Within r2SCAN+rVV10, TiSnO3 (space group P21/m) (+2.4% biaxial strain in the (010) plane) is found to have a longest center-to-vertex distance in the Sn coordination polyhedron of 2.233 Å and a perpendicular strain ε_⊥ along the (010) normal of -1.080 %.

Within r2SCAN, Sn2Si3C3 (space group Pm) (+1% biaxial strain in the (100) plane) is found to have a longest center-to-vertex distance in the Sn coordination polyhedron of 3.397 Å and a perpendicular strain ε_⊥ along the (100) normal of -0.599 %.

Within r2SCAN, Bi2SnIn2 (space group C2/m) (-1% biaxial strain in the (100) plane) is found to have a longest center-to-vertex distance in the Sn coordination polyhedron of 3.794 Å and a perpendicular strain ε_⊥ along the (100) normal of 1.104 %.

CuAgHgSnSe2Te2 (space group C2) (-0.8% biaxial strain in the (010) plane) was studied in r2SCAN, where its longest center-to-vertex distance in the Sn coordination polyhedron equals 2.778 Å and its perpendicular strain ε_⊥ along the (010) normal equals 1.137 %.

ε-SnCu3 (space group Pmmn) (+1.6% biaxial strain in the (001) plane) was studied in r2SCAN, where its longest center-to-vertex distance in the Sn coordination polyhedron equals 2.787 Å and its perpendicular strain ε_⊥ along the (001) normal equals -2.167 %.

Within r2SCAN, NbTaSn2O7 (space group Cm) (+1% uniaxial strain along [001]) (remark: doubtful: two programs disagree under PBEsol) is found to have a longest center-to-vertex distance in the Sn coordination polyhedron of 2.613 Å.

Within r2SCAN, SnCa2Se2S (space group Imm2) is found to have a longest center-to-vertex distance in the Sn coordination polyhedron of 3.031 Å.

Within PBEsol, SnFeAg2S4 (space group Fmm2) is found to have a longest center-to-vertex distance in the Sn coordination polyhedron of 2.485 Å.